Simulation summary

NiFePt2 [Imm2, orthorhombic]; GGA-PBEsol; mean atomic volume: 13.2 Å^3/atom
Ga2CuTlTe4 [I-42m, tetragonal]; PET-OMat-S (machine-learned potential) (remark: without LO-TO splitting); maximum zone-center phonon frequency (no LO-TO splitting): 166 cm^-1
MnTbSb2 [P4/nmm, tetragonal], +2.4% biaxial strain in the (001) plane; PET-OMat-S (machine-learned potential); mean atomic volume: 24.5 Å^3/atom
CsAu [Pm-3m], at 8 GPa; GGA-PBEsol (remark: doubtful); average electron effective mass: 0.06 m_0
CrAu5 [C2/m], -2% uniaxial strain along [001]; GGA-PBEsol; d_max from Au to its first coordination shell: 2.914 Å; ⟨ε_⊥⟩: 0.770 %
MgV2O5 [Cmcm], at 12 GPa; B1WC; net spin moment: 0.25 μB per atom
YPdAl5 [P4/mmm], +1% uniaxial strain along [100], other dimensions held; r2SCAN meta-GGA; computed band gap E_g: 0.00 eV
AlScCu2Se4 [Aem2, orthorhombic]; PET-OMAD-S (machine-learned potential); mean atomic volume: 22.4 Å^3/atom